DFT results

formula, symmetry, system, theory, electron affinity χ [eV], lab value
gallium aluminum arsenide (GaAlAs2), Cm, "(010) face, slab thickness = 4.0 Å", DFT (PBE), 3.52, -
hafnium zirconium sulfide (HfZrS4), P21/m, "(010) face, slab thickness = 5.6 Å", hybrid DFT (HSE06), 3.97, -
α-Ga2O3 (0001) surface, -, slab thickness = 6.7 Å, PBE+D4, 4.04, Ga2O3 (C2/m): electron affinity = 4 eV (approximate)
GeS2, P42/nmc, "2D slab, 1 ML", r²SCAN+D3(BJ), 4.02, -
greenockite (CdS), -, "(10-10) face, slab thickness = 3.6 Å", DFT (PBEsol), 3.77, CdS (P63mc): electron affinity = 4.5 eV (approximate value)
molybdomenite (PbSeO3), -, "(001) face, slab thickness = 6.4 Å", HSE06@PBE, 2.00, -
Ga2PSb, Pmn21, "(100) surface, 4.1 Å film", DFT (PBE), 3.73, -
Na3SbS4, I-43m, "(001) surface, 17.8 Å film", HSE06@PBE, 3.79, -